Simulation summary

Ba2 F2 Te1(001) surface [No. 139], top layer half a layer of Te, then Ba; r²SCAN+rVV10; E_surf 0.75 J/m²
O1 Sn1(110) surface [No. 64], top layer O, then Sn, pattern: 2 of 2 that end so; r²SCAN+rVV10; E_surf 0.30 J/m²
Ag2 Sr1(001) surface [No. 74], top layer 2 Ag, then Sr; DFT (r2SCAN); E_surf 0.80 J/m²
iridarsenite (IrAs2) [P21/c], (001) surface, ending in As over As and Ir; DFT (r2SCAN); E_surf 1.33 J/m²
Fe1 Ni3(201̄) surface [No. 12], top layer half a layer of Fe, then Ni; DFT (r2SCAN); E_surf 2.50 J/m²
Ni1 O3 Tl1(121) surface [No. 62], top layer O, then 3 O; DFT (r2SCAN); E_surf 0.96 J/m²
Co2 Ga2 Sn1(011̄1) surface [No. 164], top layer Ga, then Co; DFT (r2SCAN); E_surf 1.06 J/m²
C₁₀H₈Br₄CdN₂(010) surface [No. 14], top layer H, then Br, C (out of CN), half a layer of C, H, half a layer of C, half a layer of C, H, half a layer of C, N (out of CN), H and Br; r²SCAN+rVV10; E_surf 0.23 J/m²
M'-LuTaO₄(111̄) surface [No. 13], top layer O, then O, O and TaO; DFT (r2SCAN); E_surf 1.03 J/m²
B4 Os4 Sm1(110) surface [No. 86], top layer half a layer of Sm, then B; DFT (r2SCAN); E_surf 2.33 J/m²
Ir3Si2 [P-3m1], (10-10) surface, ending in half a plane of Ir over IrSi; DFT (r2SCAN); E_surf 2.45 J/m²
Hg1 Mg1 Se4 Zn2(102) surface [No. 121], top layer Hg1 Mg1 Se4 Zn2, then Hg1 Mg1 Se4 Zn2; r²SCAN+rVV10; E_surf 0.49 J/m²